Simulation summary

Calculations on an O atom (bonded to 1 In and 3 Zn; 2.06 Å from the defect) at an O vacancy (charge +2; the missing O was bonded to 2 In and 2 Zn; nearest metals Zn at 1.7 Å, In at 2.6 Å, Ga at 3.0 Å, Zn at 3.1 Å and Zn at 3.2 Å) in amorphous mixed oxide of indium, gallium and zinc in the atomic proportions 1:1:2 with LAK on r²SCAN geometries (remark: such values missed their lab check; a learned potential made the glass; includes a lasting rearrangement of the glass) yield a ¹⁷O quadrupolar coupling constant C_Q of 4.00 MHz. Calculations on an O atom (bonded to 1 Ga and 3 Zn; 2.90 Å from the defect) at an O vacancy (charge 0; the missing O was bonded to 1 In and 3 Zn; nearest metals Zn at 1.5 Å, Zn at 1.7 Å, In at 1.9 Å, Zn at 2.5 Å and Zn at 3.6 Å) in amorphous mixed oxide of indium, gallium and zinc in the atomic proportions 1:1:4 with LAK on r²SCAN geometries (remark: such values missed their lab check; a learned potential made the glass) yield a ¹⁷O quadrupolar coupling constant C_Q of -2.76 MHz. With LAK on r²SCAN geometries, we obtain for an O atom (bonded to 3 In and 1 Ga at 1.86 to 2.39 Å) in amorphous mixed oxide of indium, gallium and zinc in the atomic proportions 5:1:3 (quenched structure 3, no defects) (remark: such values missed their lab check; a learned potential made the glass) a ¹⁷O quadrupolar coupling constant C_Q of 1.90 MHz. Calculations on an O atom (bonded to 2 Ga and 1 Zn; 2.67 Å from the defect) at interstitial H (charge +1; as a hydroxyl; nearest metals In at 2.6 Å, In at 2.6 Å, Ga at 2.8 Å, Zn at 3.4 Å and In at 3.5 Å) in a-InGaZnO4 at a low density of 4.75 g/cm³ with HSE06 on r²SCAN geometries (remark: such values missed their lab check; a learned potential made the glass) yield a ¹⁷O quadrupolar coupling constant C_Q of 5.31 MHz. With r²SCAN with semicore states, we obtain for an O atom (bonded to 2 In, 1 Ga and 1 Zn at 1.85 to 2.35 Å) in amorphous In-Ga-Zn oxide (In:Ga:Zn = 2:2:1) (defect-free, quenched sample 3) (remark: such values missed their lab check; a learned potential made the glass) a ¹⁷O quadrupolar coupling constant C_Q of -1.94 MHz. With LAK on r²SCAN geometries, we obtain for an O atom (bonded to 2 Ga and 2 Zn at 1.81 to 2.32 Å) in amorphous mixed oxide of indium, gallium and zinc in the atomic proportions 1:2:1 (quenched structure 2, no defects) (remark: such values missed their lab check; a learned potential made the glass) a ¹⁷O quadrupolar coupling constant C_Q of 3.84 MHz. Calculations on an O atom (bonded to 2 Ga and 1 Zn at 1.83 to 1.98 Å) in amorphous mixed oxide of indium, gallium and zinc in the atomic proportions 1:4:1 (quenched structure 2, no defects) with LAK on r²SCAN geometries (remark: such values missed their lab check; a learned potential made the glass) yield a ¹⁷O quadrupolar coupling constant C_Q of -5.52 MHz. With HSE06 on r²SCAN geometries, we obtain for an O atom (bonded to 3 In; 3.14 Å from the defect) at an O vacancy holding two H (charge 0; as two H on metals; the missing O was bonded to 3 In; nearest metals In at 2.0 Å, In at 2.2 Å, In at 2.3 Å, Ga at 3.0 Å and Zn at 3.1 Å) in amorphous mixed oxide of indium, gallium and zinc in the atomic proportions 4:2:3 (remark: such values missed their lab check; a learned potential made the glass) a ¹⁷O quadrupolar coupling constant C_Q of 6.40 MHz. With HSE06 on r²SCAN geometries, we obtain for an O atom (bonded to 3 In and 1 Zn; 2.60 Å from the defect) at an O vacancy holding one H (charge -1; as H on metal; the missing O was bonded to 3 In and 1 Ga; nearest metals Ga at 1.6 Å, In at 2.2 Å, In at 2.4 Å, In at 2.5 Å and Ga at 3.4 Å) in amorphous mixed oxide of indium, gallium and zinc in the atomic proportions 2:1:2 (remark: such values missed their lab check; a learned potential made the glass; the structure isn't a minimum in HSE06; it may ionize in a larger cell; metals trap two of the electrons, and in HSE06 such forms are almost never as stable as charge +1) a ¹⁷O quadrupolar coupling constant C_Q of -1.75 MHz. With HSE06 on r²SCAN geometries, we obtain for an O atom (bonded to 3 In and 1 Zn; 3.99 Å from the defect) at an O vacancy (charge 0; the missing O was bonded to 1 In, 1 Ga and 2 Zn; nearest metals Ga at 1.7 Å, In at 1.9 Å, Zn at 2.4 Å, Zn at 2.9 Å and Zn at 2.9 Å) in amorphous mixed oxide of indium, gallium and zinc in the atomic proportions 3:1:2 (remark: such values missed their lab check; a learned potential made the glass; includes a lasting rearrangement of the glass) a ¹⁷O quadrupolar coupling constant C_Q of -1.62 MHz. Calculations on an O atom (bonded to 1 Ga and 3 Zn; 2.74 Å from the defect) at an O vacancy (charge +2; the missing O was bonded to 2 Ga and 2 Zn; nearest metals Ga at 1.8 Å, Ga at 2.4 Å, Zn at 2.5 Å, Zn at 2.8 Å and Zn at 2.8 Å) in amorphous ternary oxide containing gallium and zinc in a mole ratio of 1 to 1 with DFT-r2SCAN (remark: such values missed their lab check; a learned potential made the glass; includes a lasting rearrangement of the glass) yield a ¹⁷O quadrupolar coupling constant C_Q of 2.47 MHz and an EFG asymmetry parameter η of 0.45. Calculations on an O atom (bonded to 3 Ga; 2.02 Å from the defect) at an O vacancy holding one H (charge +1; as H on metal; the missing O was bonded to 3 Ga; nearest metals Ga at 1.7 Å, Ga at 1.9 Å, Ga at 2.1 Å, Ga at 3.3 Å and Ga at 3.4 Å) in non-crystalline Ga2O3 with DFT-r2SCAN (remark: such values missed their lab check; a learned potential made the glass) yield a ¹⁷O quadrupolar coupling constant C_Q of 5.85 MHz and an EFG asymmetry parameter η of 0.51.